Calculated properties

A Ga atom (bonded to 4 O; 3.96 Å from the defect) at an O vacancy (charge 0; the missing O was bonded to 1 In and 2 Zn; nearest metals Zn at 1.4 Å, In at 1.7 Å, Zn at 1.8 Å, In at 3.2 Å and Zn at 3.5 Å) in amorphous InGaZnO4 quenched at 270 K/ps was studied in r2SCAN (remark: such values missed their lab check; a learned potential made the glass; the structure isn't a minimum in HSE06), where its C_Q (e²qQ/h) of ⁷¹Ga equals 19.9 MHz and its η (EFG) equals 0.51.

Within HSE06 on r²SCAN geometries, a Ga atom (bonded to 5 O; 2.54 Å from the defect) at interstitial H (charge -1; as a hydroxyl; nearest metals Ga at 2.0 Å, Ga at 2.5 Å, Ga at 2.5 Å, Ga at 3.1 Å and Ga at 3.7 Å) in am-Ga2O3 (remark: such values missed their lab check; a learned potential made the glass; metals trap two of the electrons, and in HSE06 such forms are almost never as stable as charge +1) is found to have a C_Q (e²qQ/h) of ⁷¹Ga of 20.0 MHz.

Within HSE06 on r²SCAN geometries, a Ga atom (bonded to 4 O and 1 H; to 5 O without the defect; 2.16 Å from the defect) at interstitial H (charge -1; as H on metal; nearest metals In at 1.8 Å, Ga at 2.2 Å, Zn at 2.3 Å, In at 3.1 Å and In at 3.3 Å) in amorphous phase of In-Ga-Zn-O with 3:1:2 cation stoichiometry (remark: such values missed their lab check; a learned potential made the glass; usually not the lowest form at this charge) is found to have a C_Q (e²qQ/h) of ⁷¹Ga of 20.4 MHz.

A Ga atom (with a share of the trapped electrons; neighbours O at 1.92, 1.93 and 1.99 Å; nearest metal Zn at 2.52 Å; 1.44 Å from the defect) at an O vacancy (charge 0; the missing O was bonded to 1 In, 1 Ga and 1 Zn; nearest metals Ga at 1.4 Å, Zn at 1.6 Å, In at 2.4 Å, Ga at 3.1 Å and In at 3.4 Å) in amorphous phase of In-Ga-Zn-O with 1:3:2 cation stoichiometry was studied in LAK on r²SCAN geometries (remark: such values missed their lab check; a learned potential made the glass; the sign means little, as η is near 1), where its C_Q (e²qQ/h) of ⁷¹Ga equals -17.1 MHz and its η (EFG) equals 0.83.

Within LAK on r²SCAN geometries, a Ga atom (bonded to 5 O at 1.83 to 1.98 Å) in amorphous In-Ga oxide (In:Ga = 1:1) (defect-free, quenched sample 2) (remark: such values missed their lab check; a learned potential made the glass) is found to have a C_Q (e²qQ/h) of ⁷¹Ga of 21.1 MHz.

Within r2SCAN, a Ga atom (bonded to 4 O; 3.74 Å from the defect) at an O vacancy (charge 0; the missing O was bonded to 1 Ga and 2 Zn; nearest metals Ga at 1.6 Å, Zn at 1.6 Å, Zn at 2.8 Å, Zn at 3.0 Å and Zn at 3.3 Å) in amorphous In-Ga-Zn oxide (In:Ga:Zn = 2:1:1) (remark: such values missed their lab check; a learned potential made the glass) is found to have a C_Q (e²qQ/h) of ⁷¹Ga of -7.4 MHz and a η (EFG) of 0.58.

A Ga atom (bonded to 5 O; 3.46 Å from the defect) at interstitial H (charge -1; as H on metal; nearest metals Ga at 1.5 Å, In at 3.0 Å, In at 3.0 Å, Ga at 3.1 Å and Ga at 3.2 Å) in In-Ga-O in the amorphous phase (In:Ga at. ratio 1:2) was studied in LAK on r²SCAN geometries (remark: such values missed their lab check; a learned potential made the glass; usually not the lowest form at this charge), where its C_Q (e²qQ/h) of ⁷¹Ga equals -23.2 MHz.

A Ga atom (bonded to 4 O; 3.39 Å from the defect) at an O vacancy holding one H (charge +1; as H on metal; the missing O was bonded to 3 Ga; nearest metals Ga at 1.9 Å, Ga at 2.3 Å, Ga at 2.3 Å, Zn at 2.5 Å and Ga at 3.4 Å) in amorphous phase of In-Ga-Zn-O with 1:2:1 cation stoichiometry was studied in r2SCAN (remark: such values missed their lab check; a learned potential made the glass), where its C_Q (e²qQ/h) of ⁷¹Ga equals 9.8 MHz and its η (EFG) equals 0.61.